r²SCAN+rVV10 predicts that NbS (Pm-3m, no. 221) has a density of states within about 0.2 eV of the Fermi level of 0.531 states/eV per atom.
PBEsol+D3(BJ) predicts that Li2TeIBr5 (Cm, no. 8) ([100] axis strained uniaxially by +2%) has a volume of 26.6 Å³ per atom.
PBEsol gives ordered Ta0.75Nb0.25CoGe (P-43m, no. 215) ([110] axis strained uniaxially by +1%) (remark: without LO-TO splitting) a highest zone-center phonon of 317 cm⁻¹.
optB88-vdW predicts that WMoAl2 (Pmmm) (remark: doubtful) has a mean Fermi velocity of 5.717 10⁵ m/s.
mBEEF gives Zr2MoPt (Fm-3m, no. 225) a formation energy of -0.65 eV per atom.
r²SCAN+D4 gives AgAlSiS4 (I-4, no. 82) an electron effective mass of 0.44 electron masses.
r2SCAN predicts that NaAuHPS4 (P1, no. 1) has a static dielectric constant of 8.3.
LDA gives GaB3As2BiSb (Cm, no. 8) (remark: doubtful: it includes the strain energy of another functional's geometry) a formation energy of 0.45 eV per atom.
PET-OMat-S+D3(BJ) (machine-learned potential) predicts that ordered Cd0.4Zn0.6S0.4Te0.6 (R3m, no. 160) (biaxially strained by +1.6% in the (0001) plane) has a volume of 27.5 Å³ per atom.
vdW-DF3-opt1 predicts that AgHgBiF6 (P3, no. 143) (remark: doubtful) has a hole mass (harmonic mean over directions) of 6.869 m_e.
HSEsol predicts that B33 NiTi (Cmcm) (-1% biaxial strain in the (001) plane) has a lowest optical phonon at the zone centre (negative if imaginary) of 170.6 cm⁻¹.
PET-MAD-S 1.6 (machine-learned potential) predicts that ordered In0.75Al0.25Bi (Pm, no. 6) has a lowest optical phonon at the zone centre (negative if imaginary) of 24.90 cm⁻¹.
PET-OMat-S (machine-learned potential) predicts that BaMgO2 (P4/nmm) has a lowest optical phonon at the zone centre (negative if imaginary) of 76.73 cm⁻¹.
LDA predicts that chalcopyrite AgGaS2 (I-42d) has a lowest optical phonon at the zone centre (negative if imaginary) of 36.11 cm⁻¹.
r2SCAN gives BaPbCdO2Br2 (Cm, no. 8) a hole mass (harmonic mean over directions) of 2.105 m_e.
PBEsol gives TiSiC2 (P3m1, no. 156) (remark: doubtful) a static dielectric constant of 23.4.